- trigonal Ru9Ir7 in No. 156, gold atom occupying a ruthenium lattice site (Au(Ru)) (site 8 of 9), Au doping level: 11.1%: TPSS N(E) within ~0.4 eV of EF 0.918 states/eV per atom